First-principles data

* H2 adsorbed on Si-terminated CoSi2(111) precovered with 16.1 Si per nm², 1.12 nm² cell: rev-vdW-DF2 H-H bond length within the adsorbate 0.75 Å